{"formula": "Sr6YRh(BO3)6", "sg": "R-3, No. 148", "xc": "DFT (r2SCAN)", "net spin moment [μB per atom]": 0.00}